According to DFT-PBEsol, orthorhombic NiPdSi2 (No. 31) ([001] axis strained uniaxially by -0.5%) has a longest distance from Pd to its first shell of neighbours of 2.801 Å and a mean transverse strain of 0.192 %.
At the DFT-PBEsol level, monoclinic PdSi4Ti2Zr (No. 6) (+1% biaxial strain parallel to (010)) shows a longest distance from Pd to its first shell of neighbours of 2.821 Å and a strain normal to the (010) plane of -0.933 %.
According to DFT-PBEsol, orthorhombic MnPd2 (No. 62) has a longest distance from Pd to its first shell of neighbours of 2.782 Å.
According to DFT-PBE, orthorhombic GeNiPdSi (No. 31) (+1% biaxial strain parallel to (100)) has a longest distance from Pd to its first shell of neighbours of 2.846 Å and a strain normal to the (100) plane of -1.677 %.
According to DFT-PBE, monoclinic Mg4PdZn (No. 12) ([010] axis strained uniaxially by -0.5%) has a longest distance from Pd to its first shell of neighbours of 2.766 Å.
At the DFT-PBEsol level, HfZrPdPtSi2 (Pmc21) (-0.8% biaxial strain in the (010) plane) shows a longest distance from Pd to its first shell of neighbours of 3.080 Å and a strain normal to the (010) plane of 0.581 %.
At the DFT-PBEsol level, Co4Pd3Ni (Amm2) (-1% biaxial strain in the (001) plane) shows a longest distance from Pd to its first shell of neighbours of 2.779 Å and a strain normal to the (001) plane of 0.912 %.
According to DFT-PBE, monoclinic IrPd3Si4 (No. 6) ([001] axis strained uniaxially by +1.5%) has a longest distance from Pd to its first shell of neighbours of 2.978 Å and a mean transverse strain of -0.575 %.
At the DFT-r2SCAN level, RuPdGe2 (Pmn21) (+0.75% biaxial strain in the (100) plane) shows a longest distance from Pd to its first shell of neighbours of 2.608 Å and a strain normal to the (100) plane of -0.775 %.
At the DFT-PBE level, monoclinic Ag2Cu3PdSn2 (No. 6) ([100] axis strained uniaxially by -0.8%) shows a longest distance from Pd to its first shell of neighbours of 3.033 Å and a mean transverse strain of 0.295 %.
According to DFT-r2SCAN, orthorhombic Au3Pd3Sn2 (No. 25) (-1.6% biaxial strain parallel to (001)) has a longest distance from Pd to its first shell of neighbours of 3.052 Å and a strain normal to the (001) plane of 2.833 %.
According to DFT-PBE, orthorhombic FeNiPdPt (No. 47) (-1.2% biaxial strain parallel to (010)) has a longest distance from Pd to its first shell of neighbours of 2.730 Å and a strain normal to the (010) plane of 1.345 %.